Relaxed structures from a DFT study of interstitial Cu at the Ga core of the 30° Shockley partial in GaSb (F-43m)

They can include metastable forms and reference structures, such as a clean host or a free molecule. Learned potentials proposed many of the starting structures, and made any amorphous part.

The defect in the dipole's cell (CuGa288Sb288, charge +2), relaxed in r2SCAN:
577
Lattice="23.1983 -21.2788 1.0439 21.9976 21.2788 -0.9209 0 0 17.3492" pbc="T T T"
Sb 13.513 10.175 -0.385
Ga 16.037 11.048 -0.252
Ga 31.071 11.068 -0.31
Sb 18.602 6.638 -0.196
Sb 26.126 6.626 -0.156
Ga 21.112 7.512 -0.16
Ga 28.619 7.508 -0.21
Sb 21.082 10.169 -0.18
Sb 28.588 10.159 -0.223
Ga 23.588 11.047 -0.173
Sb 16.065 13.714 -0.229
Ga 18.587 14.592 -0.155
Ga 26.088 14.589 -0.17
Sb 23.707 3.086 -0.068
Ga 18.671 3.984 -0.12
Ga 26.199 3.974 -0.09
Sb 23.588 13.705 -0.14
Sb 26.116 17.245 -0.093
Sb 18.652 17.253 -0.07
Ga 21.176 18.151 -0.041
Sb 21.343 -0.448 0.081
Ga 23.834 0.433 0.065
Ga 16.462 0.45 0.064
Ga 21.498 -3.101 0.2
Sb 14.018 -0.48 0.152
Ga 14.035 -3.142 0.305
Ga 29.063 -3.107 0.283
Sb 31.681 -7.519 0.444
Ga 11.607 -6.823 0.5
Ga 34.198 -6.601 0.55
Sb 11.625 -4.211 0.507
Sb 34.211 -3.922 0.46
Sb 9.076 -7.579 0.639
Ga 6.605 -3.129 0.767
Ga 36.737 -3.033 0.877
Sb 6.647 -0.452 0.928
Ga 4.21 0.482 1.039
Sb 44.597 -0.461 1.172
Sb 36.701 -0.353 1.169
Ga 42.128 0.452 1.236
Sb 4.566 3.122 1.3
Ga 7.122 3.988 1.372
Sb 7.178 6.649 1.48
Ga 37.305 4.085 1.614
Sb 37.351 6.717 1.653
Ga 9.715 7.495 1.696
Sb 12.36 3.044 1.833
Ga 32.356 7.569 1.81
Sb 32.339 10.207 1.83
Ga 12.253 11.085 1.759
Sb 34.823 3.24 1.856
Sb 14.81 6.634 1.866
Sb 17.308 10.175 1.931
Sb 10.364 -0.672 2.003
Ga 14.867 3.974 1.953
Ga 29.939 3.986 2.034
Sb 22.371 6.627 2.019
Sb 29.883 6.64 1.95
Ga 17.327 7.515 1.958
Ga 24.871 7.506 2.013
Sb 24.838 10.16 1.994
Ga 27.336 11.039 1.953
Ga 19.822 11.052 1.986
Sb 19.836 13.712 2.018
Sb 27.328 13.691 1.981
Ga 22.346 14.595 2.038
Sb 19.942 3.093 2.074
Sb 27.459 3.089 2.084
Ga 22.443 3.972 2.088
Sb 22.398 17.253 2.123
Ga 24.905 18.151 2.103
Sb 25.128 -0.454 2.229
Sb 32.474 -0.452 2.19
Ga 27.617 0.435 2.199
Ga 22.775 -17.26 2.341
Sb 17.611 -0.448 2.293
Ga 12.735 0.438 2.265
Ga 20.099 0.444 2.25
Sb 20.273 -18.163 2.374
Sb 22.836 -14.606 2.429
Ga 25.347 -13.723 2.441
Ga 22.831 -6.639 2.446
Sb 22.769 -3.985 2.378
Ga 17.754 -3.101 2.4
Ga 25.272 -3.107 2.387
Ga 17.851 -13.696 2.491
Sb 25.368 -11.066 2.476
Sb 17.854 -11.049 2.52
Ga 20.353 -10.171 2.474
Ga 27.884 -10.19 2.525
Sb 20.329 -7.518 2.459
Sb 27.873 -7.531 2.502
Ga 15.313 -6.657 2.537
Sb 15.272 -4.004 2.483
Sb 30.344 -3.99 2.495
Ga 30.387 -6.65 2.587
Ga 10.334 -3.261 2.613
Ga 32.852 -3.072 2.552
Sb 32.938 -11.104 2.691
Ga 12.846 -10.213 2.661
Sb 12.832 -7.573 2.693
Sb 35.471 -7.515 2.748
Ga 34.72 0.748 2.747
Ga 7.822 -6.712 2.825
Sb 7.838 -4.07 2.882
Ga 37.995 -6.642 2.957
Sb 38.045 -3.97 3.028
Ga 8.107 0.454 2.99
Ga 40.592 -3.119 3.138
Sb 3.047 -0.459 3.213
Sb 40.799 -0.454 3.335
Ga 0.576 0.458 3.274
Ga 38.318 0.458 3.371
Sb 8.431 3.068 3.527
Sb 38.528 3.119 3.718
Ga 36.107 7.572 3.847
Ga 10.999 3.882 3.925
Sb 10.993 6.572 3.896
Ga 33.614 4.187 4.018
Sb 33.586 6.79 3.994
Ga 13.514 7.496 4.008
Sb 13.515 10.175 3.954
Ga 31.09 11.058 4.025
Sb 18.597 6.63 4.143
Ga 28.63 7.522 4.124
Sb 28.595 10.172 4.113
Ga 16.032 11.066 4.081
Sb 16.049 13.738 4.1
Sb 16.152 3.09 4.166
Sb 31.204 3.093 4.185
Ga 18.667 3.973 4.223
Ga 26.202 3.972 4.247
Sb 26.138 6.627 4.179
Ga 21.108 7.509 4.18
Sb 21.083 10.167 4.157
Ga 23.59 11.049 4.165
Sb 23.599 13.708 4.195
Ga 18.574 14.602 4.182
Ga 26.104 14.594 4.167
Sb 26.153 17.254 4.241
Sb 23.712 3.088 4.269
Sb 18.628 17.264 4.268
Ga 21.148 18.155 4.297
Sb 28.793 -0.46 4.426
Sb 21.394 -0.448 4.408
Ga 16.297 0.446 4.434
Ga 23.879 0.437 4.391
Ga 31.255 0.412 4.371
Sb 24.002 -18.159 4.504
Ga 26.523 -17.259 4.52
Ga 21.511 -3.101 4.538
Sb 13.794 -0.475 4.546
Ga 19.026 -17.261 4.553
Sb 19.083 -14.605 4.639
Sb 26.596 -14.603 4.614
Ga 21.585 -13.718 4.604
Sb 21.599 -11.061 4.64
Ga 24.106 -10.182 4.641
Sb 24.087 -7.526 4.625
Ga 19.077 -6.641 4.63
Sb 19.019 -3.988 4.566
Sb 26.54 -3.997 4.58
Ga 14.009 -3.123 4.647
Ga 29.045 -3.106 4.627
Ga 29.12 -13.726 4.682
Sb 29.155 -11.062 4.707
Ga 16.605 -10.174 4.701
Sb 16.582 -7.526 4.691
Ga 26.597 -6.653 4.655
Sb 14.118 -11.075 4.796
Ga 31.68 -10.186 4.832
Sb 31.692 -7.509 4.778
Ga 11.544 -6.647 4.847
Sb 34.235 -3.89 4.782
Ga 34.211 -6.578 4.876
Sb 11.521 -3.978 4.859
Sb 9.07 -7.573 4.977
Ga 6.666 -3.144 5.098
Ga 36.804 -3.092 5.214
Sb 6.913 -0.478 5.206
Ga 4.415 0.454 5.33
Ga 34.874 0.702 5.255
Sb 44.471 -0.452 5.519
Sb 37.177 -0.464 5.602
Ga 41.981 0.458 5.582
Sb 4.595 3.111 5.627
Ga 7.138 3.981 5.691
Sb 7.191 6.645 5.804
Ga 37.336 4.08 5.915
Sb 37.363 6.713 5.99
Ga 9.723 7.496 6.026
Sb 34.872 3.211 6.103
Ga 12.253 11.092 6.094
Sb 12.321 3.026 6.189
Sb 14.797 6.618 6.208
Ga 32.347 7.586 6.196
Sb 32.337 10.219 6.192
Ga 14.847 3.951 6.298
Ga 29.934 3.99 6.328
Sb 29.877 6.644 6.291
Ga 17.316 7.508 6.292
Ga 24.877 7.503 6.348
Sb 17.303 10.172 6.258
Sb 24.838 10.157 6.331
Ga 19.819 11.05 6.319
Ga 27.336 11.033 6.294
Sb 19.836 13.711 6.345
Sb 27.322 13.684 6.326
Sb 19.95 3.093 6.411
Sb 27.454 3.09 6.427
Ga 22.451 3.972 6.428
Sb 22.376 6.626 6.356
Ga 22.347 14.597 6.366
Sb 22.403 17.257 6.443
Ga 24.911 18.159 6.423
Sb 32.732 -0.389 6.466
Sb 17.649 -0.452 6.568
Sb 25.094 -0.457 6.599
Ga 20.131 0.444 6.554
Ga 27.568 0.437 6.583
Sb 20.24 -18.162 6.71
Ga 22.753 -17.261 6.678
Sb 22.766 -3.987 6.722
Ga 17.758 -3.104 6.724
Ga 25.268 -3.109 6.73
Sb 22.826 -14.606 6.766
Ga 17.858 -13.696 6.823
Ga 25.338 -13.716 6.779
Sb 25.369 -11.058 6.813
Ga 20.354 -10.17 6.815
Sb 20.327 -7.518 6.804
Sb 27.884 -7.519 6.837
Ga 22.828 -6.641 6.788
Sb 15.276 -4.007 6.803
Sb 30.371 -3.965 6.824
Ga 12.569 0.422 6.765
Sb 17.856 -11.048 6.861
Ga 27.887 -10.181 6.864
Ga 15.32 -6.66 6.862
Ga 30.403 -6.632 6.918
Ga 32.884 -3.03 6.871
Sb 32.941 -11.103 7.026
Ga 12.847 -10.215 6.963
Sb 12.837 -7.577 6.958
Sb 35.467 -7.506 7.085
Ga 10.304 -3.257 7.138
Ga 7.817 -6.726 7.171
Ga 37.996 -6.654 7.316
Sb 7.815 -4.086 7.257
Sb 38.042 -3.987 7.408
Ga 40.585 -3.117 7.495
Sb 3.087 -0.448 7.463
Ga 0.607 0.46 7.535
Ga 7.936 0.48 7.494
Sb 10.288 -0.666 7.749
Sb 40.771 -0.453 7.768
Ga 38.299 0.5 7.857
Sb 8.393 3.091 7.884
Sb 38.517 3.152 8.068
Sb 10.983 6.58 8.238
Ga 36.109 7.579 8.18
Ga 10.976 3.894 8.274
Ga 33.632 4.027 8.318
Sb 33.625 6.679 8.317
Ga 13.507 7.499 8.346
Sb 13.513 10.177 8.289
Ga 16.038 11.048 8.418
Ga 31.073 11.065 8.371
Sb 16.067 13.713 8.437
Sb 16.169 3.088 8.501
Sb 31.175 3.124 8.511
Sb 18.602 6.64 8.477
Sb 26.13 6.624 8.523
Ga 21.111 7.514 8.514
Ga 28.624 7.504 8.47
Sb 21.081 10.171 8.493
Sb 28.59 10.156 8.454
Ga 23.587 11.049 8.501
Sb 23.586 13.707 8.532
Ga 18.588 14.594 8.517
Ga 26.086 14.59 8.504
Ga 31.394 0.483 8.605
Sb 23.714 3.085 8.613
Ga 18.671 3.986 8.554
Ga 26.207 3.971 8.592
Sb 26.113 17.247 8.58
Sb 18.655 17.255 8.6
Ga 21.177 18.154 8.631
Sb 28.911 -0.451 8.722
Ga 16.461 0.451 8.739
Sb 24.006 -18.159 8.827
Ga 26.529 -17.263 8.842
Sb 14.017 -0.48 8.827
Sb 21.353 -0.447 8.765
Ga 23.848 0.433 8.758
Ga 19.023 -17.255 8.901
Sb 26.599 -14.606 8.94
Ga 21.585 -13.716 8.944
Sb 19.005 -3.983 8.907
Sb 26.555 -3.986 8.915
Ga 21.501 -3.1 8.878
Sb 19.082 -14.6 8.981
Ga 29.126 -13.737 9.011
Sb 21.605 -11.06 8.978
Sb 29.156 -11.069 9.042
Ga 16.595 -10.178 9.039
Ga 24.112 -10.178 8.979
Sb 16.568 -7.526 9.032
Sb 24.098 -7.521 8.961
Ga 19.064 -6.638 8.97
Ga 26.608 -6.644 8.99
Ga 14.035 -3.142 8.98
Ga 29.067 -3.103 8.957
Sb 14.096 -11.053 9.133
Sb 31.689 -7.509 9.116
Sb 34.221 -3.89 9.12
Ga 31.68 -10.188 9.167
Ga 11.607 -6.823 9.176
Ga 34.207 -6.578 9.216
Sb 11.625 -4.211 9.182
Sb 9.076 -7.581 9.317
Ga 6.602 -3.129 9.44
Ga 36.77 -3.065 9.574
Sb 6.64 -0.451 9.599
Ga 4.201 0.482 9.707
Sb 44.597 -0.458 9.838
Ga 42.128 0.455 9.894
Sb 36.965 -0.407 10.001
Sb 4.563 3.121 9.973
Ga 7.12 3.988 10.045
Sb 7.178 6.649 10.154
Ga 37.329 4.074 10.279
Sb 37.359 6.709 10.328
Ga 9.715 7.496 10.369
Ga 12.252 11.088 10.431
Sb 12.359 3.045 10.507
Sb 34.841 3.251 10.524
Sb 14.809 6.634 10.539
Ga 32.366 7.56 10.495
Sb 32.343 10.201 10.511
Ga 14.865 3.975 10.627
Sb 29.891 6.635 10.631
Ga 17.326 7.516 10.631
Sb 17.307 10.175 10.603
Ga 27.335 11.04 10.627
Sb 10.36 -0.672 10.675
Sb 19.942 3.094 10.748
Ga 29.957 3.979 10.711
Sb 22.37 6.628 10.693
Ga 24.87 7.507 10.687
Sb 24.837 10.162 10.668
Ga 19.821 11.052 10.659
Sb 19.835 13.712 10.691
Sb 27.326 13.692 10.655
Ga 22.345 14.596 10.712
Sb 27.475 3.086 10.767
Ga 22.443 3.974 10.763
Sb 22.397 17.255 10.797
Ga 24.904 18.153 10.777
Sb 32.516 -0.452 10.865
Sb 25.166 -0.45 10.92
Ga 12.731 0.438 10.939
Ga 20.097 0.445 10.926
Ga 27.672 0.434 10.901
Sb 20.267 -18.16 11.041
Ga 22.77 -17.26 11.012
Sb 17.61 -0.447 10.969
Sb 22.836 -14.605 11.101
Ga 25.347 -13.722 11.114
Ga 20.356 -10.169 11.149
Sb 20.333 -7.516 11.134
Ga 22.835 -6.636 11.121
Sb 22.776 -3.981 11.054
Ga 17.754 -3.101 11.074
Ga 25.281 -3.104 11.065
Ga 17.856 -13.697 11.165
Sb 25.37 -11.064 11.15
Sb 17.857 -11.049 11.195
Ga 27.886 -10.188 11.199
Sb 27.877 -7.528 11.175
Ga 15.314 -6.657 11.212
Sb 15.272 -4.004 11.158
Sb 30.353 -3.986 11.169
Ga 32.866 -3.077 11.226
Ga 34.827 0.697 11.155
Ga 12.848 -10.214 11.337
Ga 30.393 -6.647 11.259
Ga 10.332 -3.26 11.287
Sb 32.939 -11.103 11.364
Sb 12.833 -7.573 11.368
Sb 35.472 -7.509 11.419
Ga 7.821 -6.711 11.499
Ga 38.007 -6.673 11.639
Sb 7.836 -4.068 11.556
Sb 38.069 -4.01 11.712
Ga 8.101 0.454 11.661
Ga 40.611 -3.128 11.82
Sb 3.046 -0.458 11.885
Ga 0.575 0.459 11.947
Sb 40.896 -0.469 12.045
Ga 38.447 0.452 12.075
Sb 8.429 3.068 12.2
Sb 38.549 3.119 12.397
Ga 36.119 7.572 12.52
Ga 10.997 3.882 12.598
Sb 10.992 6.571 12.57
Sb 13.513 10.174 12.627
Ga 33.648 4.159 12.719
Sb 33.605 6.77 12.677
Ga 13.512 7.495 12.682
Ga 31.089 11.059 12.699
Sb 16.15 3.091 12.84
Sb 18.595 6.631 12.817
Ga 28.63 7.522 12.798
Sb 21.081 10.168 12.831
Sb 28.594 10.172 12.786
Ga 16.035 11.054 12.76
Ga 23.588 11.05 12.839
Sb 16.055 13.722 12.785
Ga 26.102 14.595 12.841
Sb 23.713 3.089 12.942
Sb 31.23 3.099 12.877
Ga 18.664 3.975 12.896
Ga 26.204 3.974 12.921
Sb 26.137 6.628 12.853
Ga 21.105 7.51 12.853
Sb 23.598 13.709 12.869
Ga 18.577 14.593 12.862
Sb 26.152 17.256 12.915
Sb 18.634 17.254 12.952
Ga 21.154 18.152 12.978
Sb 21.396 -0.447 13.079
Sb 28.895 -0.447 13.131
Ga 16.292 0.446 13.107
Ga 23.883 0.438 13.063
Ga 31.396 0.432 13.106
Sb 24 -18.158 13.175
Ga 19.04 -17.257 13.231
Ga 26.522 -17.259 13.193
Sb 19.02 -3.987 13.24
Ga 21.512 -3.1 13.211
Sb 13.79 -0.475 13.22
Sb 19.091 -14.602 13.315
Sb 26.596 -14.603 13.287
Ga 21.592 -13.715 13.279
Sb 21.604 -11.058 13.315
Ga 24.111 -10.177 13.315
Sb 24.094 -7.52 13.299
Ga 19.078 -6.64 13.304
Ga 26.606 -6.645 13.33
Sb 26.555 -3.988 13.256
Ga 14.008 -3.123 13.321
Ga 29.065 -3.1 13.307
Ga 29.12 -13.726 13.356
Sb 29.155 -11.062 13.381
Ga 16.608 -10.174 13.375
Sb 16.584 -7.526 13.366
Sb 14.121 -11.076 13.47
Ga 31.681 -10.187 13.506
Sb 31.694 -7.509 13.453
Ga 11.543 -6.646 13.52
Sb 11.519 -3.977 13.533
Sb 34.231 -3.894 13.465
Ga 34.214 -6.584 13.553
Sb 9.069 -7.572 13.651
Ga 34.997 0.722 13.671
Ga 6.664 -3.142 13.773
Ga 36.809 -3.147 13.887
Sb 6.912 -0.476 13.881
Ga 4.413 0.455 14.005
Sb 44.506 -0.457 14.213
Sb 37.306 -0.532 14.278
Ga 42.03 0.457 14.287
Sb 4.593 3.111 14.301
Ga 7.137 3.98 14.365
Sb 7.189 6.643 14.479
Ga 37.365 4.087 14.594
Sb 37.371 6.718 14.667
Ga 9.722 7.494 14.7
Sb 34.919 3.168 14.82
Ga 12.252 11.086 14.768
Sb 12.32 3.026 14.864
Sb 14.796 6.617 14.883
Ga 32.35 7.581 14.865
Sb 17.303 10.168 14.939
Sb 32.338 10.216 14.863
Ga 14.846 3.951 14.972
Ga 29.931 3.994 15.007
Sb 22.373 6.628 15.028
Sb 29.877 6.646 14.963
Ga 17.316 7.505 14.97
Ga 24.873 7.505 15.019
Sb 24.837 10.159 15.004
Ga 19.82 11.046 14.996
Ga 27.335 11.035 14.966
Sb 19.839 13.706 15.025
Sb 27.322 13.685 14.999
Ga 22.349 14.594 15.044
Sb 19.947 3.094 15.083
Sb 27.454 3.089 15.098
Ga 22.447 3.973 15.098
Sb 22.407 17.253 15.123
Ga 24.914 18.158 15.1
Sb 17.645 -0.452 15.238
Ga 20.125 0.444 15.221
Ga 27.58 0.435 15.245
Sb 25.102 -0.457 15.264
Sb 32.904 -0.38 15.286
Sb 20.253 -18.159 15.389
Ga 22.763 -17.259 15.356
Sb 22.831 -14.603 15.442
Sb 22.769 -3.985 15.395
Ga 17.756 -3.104 15.397
Ga 25.271 -3.109 15.402
Ga 12.569 0.422 15.439
Ga 17.867 -13.693 15.499
Ga 25.342 -13.714 15.455
Sb 25.372 -11.056 15.488
Sb 17.859 -11.046 15.536
Ga 20.358 -10.169 15.489
Ga 27.889 -10.178 15.539
Sb 20.329 -7.516 15.477
Sb 27.889 -7.516 15.513
Ga 15.32 -6.66 15.536
Ga 22.831 -6.64 15.462
Sb 15.275 -4.008 15.477
Sb 30.383 -3.96 15.503
Ga 12.847 -10.215 15.635
Sb 12.836 -7.576 15.631
Ga 30.409 -6.629 15.595
Ga 32.905 -3.042 15.578
Sb 32.94 -11.106 15.701
Sb 35.465 -7.514 15.763
Ga 7.816 -6.723 15.844
Ga 10.304 -3.256 15.812
Sb 7.814 -4.083 15.931
Ga 37.995 -6.669 15.998
Sb 38.036 -4.004 16.095
Sb 3.101 -0.451 16.147
Cu 35.469 0.31 16.061
Ga 40.579 -3.131 16.173
Ga 0.625 0.459 16.227
Ga 7.936 0.48 16.169
Sb 10.289 -0.665 16.425
Sb 40.793 -0.466 16.458
Ga 38.334 0.528 16.541
Sb 8.392 3.091 16.558
Sb 38.532 3.175 16.76
Ga 10.977 3.894 16.949
Sb 10.982 6.579 16.913
Ga 36.105 7.581 16.852
Ga 33.622 4.019 17.01
Sb 33.623 6.674 16.987
Ga 13.507 7.497 17.021
Sb 16.169 3.088 17.175
Sb 31.163 3.122 17.186
Ga 31.367 0.481 17.307
Sb 28.891 -0.457 17.392
Sb 24.011 -18.159 17.506
Ga 26.532 -17.263 17.519
Ga 19.044 -17.25 17.582
Sb 26.6 -14.607 17.616
Ga 21.59 -13.714 17.62
Sb 24.097 -7.521 17.635
Ga 19.062 -6.639 17.643
Sb 19.003 -3.984 17.58
Sb 26.552 -3.988 17.589
Sb 19.087 -14.596 17.659
Ga 29.126 -13.739 17.686
Sb 21.606 -11.058 17.653
Sb 29.153 -11.073 17.717
Ga 16.594 -10.178 17.713
Ga 24.113 -10.178 17.654
Sb 16.566 -7.527 17.706
Ga 26.607 -6.645 17.665
Sb 14.093 -11.052 17.806
Ga 31.676 -10.195 17.843
